According to transition-state theory on HSE06-D3(BJ)//r²SCAN+rVV10, the reaction [CH3O3S]* + Mo(CO)6 → [CH3O3S]Mo(CO)5* + CO at a full inhibitor layer of methanesulfonic acid (bound by MeSO3H + OH* → CH3SO3* + H2O; 3.4 per nm²) on amorphous SiO$_{2}$ film surface with an areal OH density of 4.1/nm² (1.45 nm² cell, gas at 10 Pa) (remark: not checked against measurements; one patch of a glass that a learned potential made; the slab has a lower form; with estimated vibrations) has an Arrhenius activation energy of the reaction from the adsorbed state at 250 °C of 1.53 eV, a log10 of the forward rate constant from the adsorbed state (s⁻¹) at 250 °C of -1.8, a common logarithm of the rate coefficient for the reverse process (per second) at 250 °C of 7.9, a −k$_{B}$ d ln k$_{des}$/d(1/T) of the gaseous product at 250 °C of 0.13 eV, a log10 k in s⁻¹ for the product desorption step at 250 °C of 12.3 and a log10 of the reaction probability at 250 °C of -12.9.

At the transition-state theory on ωB97M-V//r²SCAN+rVV10 level, the reaction O-H* + MoOF4 → O-MoOF3* + HF on amorphous MoO$_{3}$ with 4.1 × 10¹⁴ OH/cm² (model of Mo native oxide) (1.46 nm² cell, gas at 10 Pa) (remark: r2SCAN+rVV10 missed its lab check on sticking probabilities; a lower path may exist; from a constrained structure, not a true saddle; one patch of a glass that a learned potential made; with estimated vibrations) shows an Arrhenius activation energy of the reaction from the adsorbed state at 250 °C of 0.79 eV, a log10 of the forward rate constant from the adsorbed state (s⁻¹) at 250 °C of 5.4 and a log10 of the reaction probability at 250 °C of -5.1.

According to transition-state theory on optB88-vdW//r²SCAN+rVV10, the reaction HfCp2Me2 → C12H15Hf* + H* (by C-H scission; HfCp2Me2 = bis(cyclopentadienyl)dimethylhafnium) on bare W(110) (1.13 nm² cell, gas at 10 Pa) (remark: r2SCAN+rVV10 missed its lab check on sticking probabilities; a higher saddle may lie on the way; a lower path may exist; the adsorbed molecule has a nearly broken bond; with estimated vibrations) has an Arrhenius activation energy of the reaction from the adsorbed state at 250 °C of 2.21 eV and a log10 of the forward rate constant from the adsorbed state (s⁻¹) at 250 °C of -7.9.

At the transition-state theory on optB88-vdW//r²SCAN+rVV10 level, the reaction N-H* + HfCp2Cl2 → N-Hf(C5H5)2Cl* + HCl (HfCp2Cl2 = dichlorobis(cyclopentadienyl)hafnium) at a full inhibitor layer of acetylacetone (enol) (bound by Hacac + NH2* → C5H7O2* + NH3; 3.4 per nm²), less one molecule per cell, on amorphous Si$_{3}$N$_{4}$ with surface densities of 4.3 NH$_{2}$ and 4.3 NH per nm² (1.16 nm² cell, gas at 10 Pa) (remark: not checked against measurements; from a constrained structure, not a true saddle; its edge-sharing tetrahedra may be unusually reactive; one patch of a glass that a learned potential made; the products lie above the transition state; the slab has a lower form; with estimated vibrations) shows an Arrhenius activation energy of the reaction from the adsorbed state at 250 °C of 2.72 eV, a log10 of the forward rate constant from the adsorbed state (s⁻¹) at 250 °C of -14.9 and a log10 of the reaction probability at 250 °C of -21.4.

According to transition-state theory on r²SCAN+rVV10, the reaction O-H* + Ru(tmm)(CO)3 → O-Ru(CO)3(tmm·H)* (Ru(tmm)(CO)3 = tricarbonyl(trimethylenemethane)ruthenium) at a full inhibitor layer of acetylacetone (enol) (bound by Hacac + OH* → C5H7O2* + H2O; 2.8 per nm²), less one molecule per cell, on Cu2O(100) with 5.6 bridging OH per nm² (a model of copper's native oxide) (1.43 nm² cell, gas at 10 Pa) (remark: not checked against measurements; with estimated vibrations) has an Arrhenius activation energy of the reaction from the adsorbed state at 250 °C of 1.09 eV, a log10 of the frequency factor for reaction of the adsorbed molecule in s⁻¹ at 250 °C of 12.9, a log10 of the forward rate constant from the adsorbed state (s⁻¹) at 250 °C of 2.4, a common logarithm of the rate coefficient for the reverse process (per second) at 250 °C of 6.0 and a log10 of the gross forward rate per site in s⁻¹ at 250 °C, not corrected for the reverse reaction of -5.9.

According to transition-state theory on optB88-vdW//r²SCAN+rVV10, the reaction O-H* + Mo(NMe2)4 → O-Mo(NMe2)3* + HNMe2 (Mo(NMe2)4 = tetrakis(dimethylamido)molybdenum) on amorphous TiO$_{2}$ film surface with an areal OH density of 4.1/nm² (1.46 nm² cell, gas at 10 Pa) (remark: r2SCAN+rVV10 missed its lab check on sticking probabilities; a lower path may exist; an electron probably moves on adsorption; one patch of a glass that a learned potential made) has an Arrhenius activation energy of the reaction from the adsorbed state at 250 °C of 0.42 eV and a log10 of the forward rate constant from the adsorbed state (s⁻¹) at 250 °C of 8.2.

At the transition-state theory on rev-vdW-DF2//r²SCAN+rVV10 level, the reaction MoO2Cl2 → MoO2Cl* + Cl* on bare TiC(100) (1.21 nm² cell, gas at 10 Pa) (remark: this method missed its lab check on sticking probabilities; the saddle may be that of another motion) shows an Arrhenius activation energy of the reaction from the adsorbed state at 250 °C of 1.07 eV, a log10 of the forward rate constant from the adsorbed state (s⁻¹) at 250 °C of 3.5, a common logarithm of the rate coefficient for the reverse process (per second) at 250 °C of 11.1 and a log10 of the gross forward rate per site in s⁻¹ at 250 °C, not corrected for the reverse reaction of 3.4.

At the transition-state theory on r²SCAN+rVV10 level, the reaction [C2H3O2]* + Hf(NMe2)4 → NMe2* + [C2H3O2]Hf(NMe2)3* (Hf(NMe2)4 = tetrakis(dimethylamido)hafnium) at a full inhibitor layer of acetic acid (bound by AcOH → C2H3O2* + ½ H2; 5.6 per nm²), less one molecule per cell, on bare TiN(100) surface (1.78 nm² cell, gas at 10 Pa) (remark: not checked against measurements; its electronic state is in doubt; with estimated vibrations) shows an Arrhenius activation energy of the reaction from the adsorbed state at 250 °C of 0.81 eV, a log10 of the frequency factor for reaction of the adsorbed molecule in s⁻¹ at 250 °C of 7.8, a log10 of the forward rate constant from the adsorbed state (s⁻¹) at 250 °C of 0.0 and a log10 of the gross forward rate per site in s⁻¹ at 250 °C, not corrected for the reverse reaction of -4.4.

At the transition-state theory on rev-vdW-DF2//r²SCAN+rVV10 level, the reaction RuO4 → RuO3* + O* at a full inhibitor layer of 1-hexyne (bound by BuCCH → C6H9* + ½ H2; 6.1 per nm²), less one molecule per cell, on clean (111) surface of copper (1.48 nm² cell, gas at 10 Pa) (remark: not checked against measurements; from a constrained structure, not a true saddle; with estimated vibrations) shows an Arrhenius activation energy of the reaction from the adsorbed state at 250 °C of 0.46 eV, a log10 of the forward rate constant from the adsorbed state (s⁻¹) at 250 °C of 8.7, a common logarithm of the rate coefficient for the reverse process (per second) at 250 °C of 12.5 and a log10 of the gross forward rate per site in s⁻¹ at 250 °C, not corrected for the reverse reaction of 4.3.

According to transition-state theory on ωB97M-V//r²SCAN+rVV10, the reaction O-H* + Hf(OtBu)4 → O-Hf(OtBu)3* + tBuOH (Hf(OtBu)4 = tetrakis(tert-butoxo)hafnium) at a full inhibitor layer of (dimethylamino)trimethylsilane (bound by SiMe3(NMe2) + H* → SiC3H9* + C2H7N; 2.5 per nm²), less one molecule per cell, on amorphous HfO$_{2}$ film surface with an areal OH density of 6.7/nm² (1.19 nm² cell, gas at 10 Pa) (remark: not checked against measurements; crowded by its periodic images; one patch of a glass that a learned potential made; with estimated vibrations) has an Arrhenius activation energy of the reaction from the adsorbed state at 250 °C of 1.46 eV and a log10 of the forward rate constant from the adsorbed state (s⁻¹) at 250 °C of -4.1.

At the transition-state theory on rev-vdW-DF2//r²SCAN+rVV10 level, the reaction Si-H* + Mo(cht)(CO)3 → Si-Mo(CO)3(cht·H)* (Mo(cht)(CO)3 = tricarbonyl(cycloheptatriene)molybdenum) on Si(100) (2×1) reconstructed surface with every dimer atom capped by one H (1.18 nm² cell, gas at 10 Pa) (remark: this method missed its lab check on sticking probabilities) shows an Arrhenius activation energy of the reaction from the adsorbed state at 250 °C of 0.98 eV, a log10 of the forward rate constant from the adsorbed state (s⁻¹) at 250 °C of 3.4, a common logarithm of the rate coefficient for the reverse process (per second) at 250 °C of 7.6 and a log10 of the gross forward rate per site in s⁻¹ at 250 °C, not corrected for the reverse reaction of -6.3.

According to transition-state theory on rev-vdW-DF2//r²SCAN+rVV10, the reaction Mo(PhEt)2 → C16H19Mo* + H* (by C-H scission; Mo(PhEt)2 = bis(ethylbenzene)molybdenum) at a full inhibitor layer of 3-hexyne (bound by hexyne → C6H9* + ½ H2; 3.3 per nm²) on clean (110) surface of molybdenum (1.54 nm² cell, gas at 10 Pa) (remark: not checked against measurements; with estimated vibrations) has an Arrhenius activation energy of the reaction from the adsorbed state at 250 °C of 1.88 eV, a log10 of the forward rate constant from the adsorbed state (s⁻¹) at 250 °C of -5.7 and a common logarithm of the rate coefficient for the reverse process (per second) at 250 °C of 5.4.

According to transition-state theory on ωB97M-V//r²SCAN+rVV10, the reaction Mo(cht)(CO)3 → Mo(cht)(CO)2* + CO (Mo(cht)(CO)3 = tricarbonyl(cycloheptatriene)molybdenum) at a full inhibitor layer of bis(dimethylamino)dimethylsilane (bound by SiMe2(NMe2)2 + H* → SiC4H12N* + C2H7N; 1.8 per nm²), less one molecule per cell, on amorphous Al$_{2}$O$_{3}$ film surface with an areal OH density of 7.2/nm² (1.11 nm² cell, gas at 10 Pa) (remark: not checked against measurements; one patch of a glass that a learned potential made; the slab has a lower form; with estimated vibrations) has an Arrhenius activation energy of the reaction from the adsorbed state at 250 °C of 1.51 eV, a log10 of the forward rate constant from the adsorbed state (s⁻¹) at 250 °C of -1.5, a common logarithm of the rate coefficient for the reverse process (per second) at 250 °C of 5.1 and a log10 of the reaction probability at 250 °C of -10.5.

According to transition-state theory on optB88-vdW//r²SCAN+rVV10, the reaction C6H6N* + H2 → aniline + H* at a full inhibitor layer of aniline (bound by aniline + OH* → C6H6N* + H2O; 3.9 per nm²) on amorphous Ta$_{2}$O$_{5}$ film surface with an areal OH density of 4.7/nm² (1.27 nm² cell, gas at 10 Pa) (remark: r2SCAN+rVV10 missed its lab check on layers' densities and losses; one patch of a glass that a learned potential made; the slab has a lower form) has an Arrhenius activation energy of the reaction from the adsorbed state at 250 °C of 1.32 eV, a log10 of the forward rate constant from the adsorbed state (s⁻¹) at 250 °C of -1.2, a common logarithm of the rate coefficient for the reverse process (per second) at 250 °C of 10.2, a −k$_{B}$ d ln k$_{des}$/d(1/T) of the gaseous product at 250 °C of 0.73 eV, a log10 k in s⁻¹ for the product desorption step at 250 °C of 11.2 and a log10 of the reaction probability at 250 °C of -15.4.

At the transition-state theory on rev-vdW-DF2//r²SCAN+rVV10 level, the reaction Si-H* + aniline → Si-NHPh* + H2 on 4H-SiC(0001), with one H on each top Si atom (0.98 nm² cell, gas at 10 Pa) (remark: this method missed its lab check on sticking probabilities; on the hexagonally stacked one of this polytype's two terraces) shows an Arrhenius activation energy of the reaction from the adsorbed state at 250 °C of 1.91 eV, a log10 of the forward rate constant from the adsorbed state (s⁻¹) at 250 °C of -7.1, a common logarithm of the rate coefficient for the reverse process (per second) at 250 °C of -9.4 and a log10 of the reaction probability at 250 °C of -20.4.

According to transition-state theory on rev-vdW-DF2//r²SCAN+rVV10, the reaction HfI4 → HfI3* + I* on bare Ru(0001) (1.01 nm² cell, gas at 10 Pa) (remark: this method missed its lab check on sticking probabilities; other bonds change too) has an Arrhenius activation energy of the reaction from the adsorbed state at 250 °C of 0.08 eV, a log10 of the forward rate constant from the adsorbed state (s⁻¹) at 250 °C of 11.4, a common logarithm of the rate coefficient for the reverse process (per second) at 250 °C of 11.2 and a log10 of the gross forward rate per site in s⁻¹ at 250 °C, not corrected for the reverse reaction of 3.9.